Within a dielectric-dependent hybrid + SOC, the β-Al0.5In0.5GaO3–β-Al0.25In0.5Ga1.25O3 heterointerface on β-In0.25Ga1.75O3(010) is found to have a CBM of β-Al0.25In0.5Ga1.25O3 relative to β-Al0.5In0.5GaO3 of -0.171 eV, a calculated energy gap of β-Al0.5In0.5GaO3 of 4.692 eV and a calculated energy gap of β-Al0.25In0.5Ga1.25O3 of 4.566 eV.

Within r2SCAN+rVV10, I4/mmm Sr4P2O(001) deposited on P2/c ScTaO4(11-1) is found to have a work of separation of 0.88 J/m², a minimum distance across the interface d_min of 2.43 Å and an interface dipole of -0.88 eV.

Pm-3m FeCo(110) deposited on I4/m Ba2CaWO6(112) was studied in r2SCAN+rVV10, where its minimum distance across the interface d_min equals 1.87 Å and its interface dipole equals 1.66 eV.

Ta3Al on a-HfSiO4 was studied in DFT-r2SCAN (remark: a learned potential made the glass), where its vacuum work function of the separated metal slab equals 4.070 eV and its unrelaxed work of separation equals 1.500 J/m².

a Cmc2_1 BaZnF4(010)/P4_2/mnm TiO2(110) junction was studied in r2SCAN+rVV10 with HSE06 band edges, where its VBM of BaZnF4 relative to TiO2 equals -2.06 eV and its CBM of BaZnF4 relative to TiO2 equals 1.73 eV.

the Cu3Au(111)/SnO2(100) interface was studied in r2SCAN+rVV10 with HSE06 band edges, where its n-type SBH equals -0.21 eV.

an a-Ta0.9Zr0.1O1.49N0.64 gate dielectric on GaN was studied in dielectric-dependent PBE0 (remark: a learned potential made the glass), where its calculated electronic band gap of the insulating layer equals 3.829 eV.

the Ir/diamond(110) interface was studied in r2SCAN with HSE06 band edges (remark: this method failed its lab check), where its n-type SBH equals 4.10 eV and its p-type SBH equals 1.20 eV.

Fm-3m Mg2Sn(111) deposited on R-3m RbHoS2(0001) was studied in r2SCAN+rVV10, where its work of separation equals 0.18 J/m², its minimum distance across the interface d_min equals 3.73 Å and its interface dipole equals 0.99 eV.

the WB2/O-terminated diamond(001) interface was studied in DFT-r2SCAN, where its interfacial energy γ equals -0.80 J/m².

crystalline AlTa on a-HfO2, interfacial oxygen 2 nm⁻² was studied in DFT-r2SCAN (remark: a learned potential made the glass), where its vacuum work function of the separated metal slab equals 4.365 eV and its unrelaxed work of separation equals 2.928 J/m².

CuAu(101) on LiNbO3(11−20) (lithium niobate structure) was studied in r2SCAN+rVV10 with HSE06 band edges, where its n-type SBH equals 0.92 eV.

P21/m MoTe2(001) on P42/mnm GeO2(100) was studied in r2SCAN+rVV10 with HSE06 band edges (remark: this method failed a lab check: a barrier's change between two metals on one substrate), where its n-type SBH equals -0.01 eV and its p-type SBH equals 3.76 eV.

the Pm-3m MgAu(110)/P-3m1 SnS2(0001) interface was studied in r2SCAN+rVV10 with HSE06 band edges (remark: this method failed a lab check: a barrier's change between two metals on one substrate), where its n-type SBH equals 0.38 eV and its p-type SBH equals 1.91 eV.

La0.5Y0.5InO3/SrZrO3 on SrZrO3(001) was studied in a dielectric-dependent hybrid + SOC, where its VBM of La0.5Y0.5InO3 relative to SrZrO3 equals 0.639 eV, its calculated energy gap of La0.5Y0.5InO3 equals 4.697 eV and its calculated energy gap of SrZrO3 equals 5.925 eV.

Within r2SCAN+rVV10, Fm-3m Th(100) deposited on P4_2/nmc HgI2(001) (remark: this method failed a lab check: work of separation) is found to have a work of separation of 1.97 J/m².

Within r2SCAN+rVV10 with HSE06 band edges, Pm-3m TmAu(110) on P63mc GaN(11-20) (remark: this method failed a lab check: a barrier's change between two metals on one substrate; 4f levels left out) is found to have an n-type SBH of 1.16 eV and a p-type SBH of 2.04 eV.

R-3m TlSbTe2(0001) on P63mc ZnS(0001)A [4H polytype] was studied in r2SCAN+rVV10 with HSE06 band edges, where its VBM of TlSbTe2 relative to ZnS equals 2.54 eV.

the NiAl(110)/tetragonal zirconia-structured ZrO2(101) interface was studied in r2SCAN+rVV10 with HSE06 band edges, where its n-type SBH equals 1.55 eV.

Within r2SCAN+rVV10, P6_3/mmc Tm(0001) deposited on P-3m1 Sm2O2Se(01-11) (remark: this method failed a lab check: work of separation) is found to have a work of separation of 1.51 J/m².

Within r2SCAN+rVV10, Fm-3m Pt(100) on I4/mcm KN3(112) (remark: this method failed a lab check: work of separation) is found to have a work of separation of 0.80 J/m².

Within HSE06 + SOC, the Al0.5625Ga0.4375N–Al0.6875Ga0.3125N heterointerface on GaN(0001) (remark: this method failed a lab check: barrier for holes) is found to have a VBM of Al0.5625Ga0.4375N relative to Al0.6875Ga0.3125N of 0.039 eV.

Within r2SCAN+rVV10 with HSE06 band edges, an I-42d ZnGeP2(110)/I-42d AgGaS2(110) junction (remark: this method missed its lab check) is found to have a VBM of ZnGeP2 relative to AgGaS2 of 0.77 eV and a CBM of ZnGeP2 relative to AgGaS2 of 0.37 eV.

I41/amd WB(001) on P63/mmc WS2(0001) was studied in r2SCAN+rVV10, where its minimum distance across the interface d_min equals 2.52 Å and its interface dipole equals 0.29 eV.